First-principles data

trigonal Hf6GeAs2 (space group P31m, #157), substitutional niobium impurity at the hafnium site (Nb_Hf) (12-fold site), substituted fraction x = 1/18 / GGA-PBEsol / mean density of states in a window of roughly ±0.4 eV centred on E_F: 0.543 states/eV per atom
hexagonal BaPd2Cu3 (space group P6/mmm, #191), substitutional gold impurity at the palladium site (Au_Pd), substituted fraction x = 1/12 / r²SCAN / mean density of states in a window of roughly ±0.4 eV centred on E_F: 0.281 states/eV per atom
monoclinic TiSTe (space group P2/m, #10) / optPBE-vdW / mean density of states in a window of roughly ±0.4 eV centred on E_F: 0.433 states/eV per atom
cubic La3ScO (space group Pm-3m, #221), neutral lanthanum monovacancy (V_La), periodic cell with 35 atoms / GGA-PBEsol / mean density of states in a window of roughly ±0.4 eV centred on E_F: 1.064 states/eV per atom
tetragonal YMnRuC2 (space group I-4m2, #119), substitutional cobalt impurity at the ruthenium site (Co_Ru), substituted fraction x = 1/5 / GGA-PBEsol / mean density of states in a window of roughly ±0.4 eV centred on E_F: 0.608 states/eV per atom / spin polarisation near the Fermi level: -15.46 % / maximum atom-resolved spin moment: 1.256 μ_B
tetragonal PtAl5 (space group I4/mcm, #140), substitutional gold impurity at the platinum site (Au_Pt), substituted fraction x = 1/4 / r²SCAN (remark: doubtful) / mean density of states in a window of roughly ±0.4 eV centred on E_F: 0.207 states/eV per atom
triclinic TiCuAl2 (space group P1, #1), neutral copper monovacancy (V_Cu), periodic cell with 36 atoms / HSE06 / mean density of states in a window of roughly ±0.4 eV centred on E_F: 0.516 states/eV per atom
tetragonal CaYPd5Si2 (space group P4/mmm, #123), neutral silicon monovacancy (V_Si), periodic cell with 36 atoms / r2SCAN+rVV10 / mean density of states in a window of roughly ±0.4 eV centred on E_F: 0.430 states/eV per atom